We ran GGA-PBEsol on a neutral aluminum-site vacancy (V_Al) (8-fold site) in Y3Ru2Al9 (Immm, #71) (28-atom cell, μi = μi(pure element)) and found that its formation enthalpy is 2.06 eV.
When the (100) surface of Ti2PtSi2 (P4/mbm) (15.4 Å film) is calculated with WC (remark: doubtful: it includes the strain energy of another functional's geometry), the γ_surf is 2.30 J m-2.
We ran SCAN+rVV10 on Hg substituting for Zn (14-fold site) in Cu4Zn8Sn (C2/m) (1 in 16) (remark: doubtful: it includes the strain energy of another functional's geometry) and found that its ΔE_sub is 0.34 eV.
When LuAG (Lu3Al5O12) (Ia-3d, #230) is calculated with GGA-PBEsol, the formation energy is -3.32 eV/atom.
When a neutral lanthanum-site vacancy (V_La) (8-fold site) in La2Pt3PdSn2 (P3m1, #156) (32-atom cell, μi = μi(pure element)) is calculated with rSCAN (remark: doubtful: it includes the strain energy of another functional's geometry), the formation enthalpy is 4.19 eV.
When the (10-10) surface of Zr3RuRh2 (P-3m1) (11.9 Å film) is calculated with HSE, the calculated Eg is 0.00 eV.
We ran r²SCAN on a neutral zirconium antisite on the nickel site (Zr_Ni) (7-fold site) in ZrNi3Ge2 (P63/mmc, #194) (36-atom cell, μi = μi(pure element)) and found that its formation enthalpy is 1.40 eV.
When lithium incorporated on the germanium sublattice (Li_Ge) (6-fold site) in Sn2Ge3STe4 (Cm, #8) (1 out of 9) is calculated with PET-OMat-S (machine-learned potential), the ΔE_sub is -1.65 eV.
We ran HSE on a Co2Ni3As2(110) slab (Ibam, #72) (10.0 Å thick film) and found that its workfunction is 4.72 eV.
When a (010)-oriented surface of samarium oxyfluoride (SmOF) (Pnma, #62) (3.7 Å thick film) is calculated with GGA-PBEsol, the average distance from each atom to its closest neighbor is 2.224 Å, the separation of the film's two opposite outermost atomic planes is 2.088 Å and the shortest nearest-neighbor distance is 2.183 Å.
We ran r²SCAN on a neutral mercury-site vacancy (V_Hg) (next to 1 Se and 3 Te) in Cd2Hg4Se3Te3 (Cm, #8) (supercell of 36 atoms) and found that its calculated HOMO-LUMO energy gap ΔEHL is 0.000 eV.
We ran HSE on a Ti2MoCu(110) slab (Fm-3m, #225) (4.3 Å thick film) and found that its workfunction is 4.19 eV.